DFT results

Calculations on ScCo6Ge4Si2 (P6/mmm, no. 191) with DFT-LDA (remark: doubtful: it includes the strain energy of another functional's geometry) yield an E_form of -0.5 eV per atom. With MACE-MPA-0 (machine-learned potential), we obtain for RuIr2Si2 (P-3m1, no. 164) a Hill shear modulus of 94.51 GPa, a Hill-averaged Young's modulus of 250.3 GPa, a C11 of 375.2 GPa, a C12 of 173.2 GPa, a C13 of 193.2 GPa and a C33 of 282.4 GPa.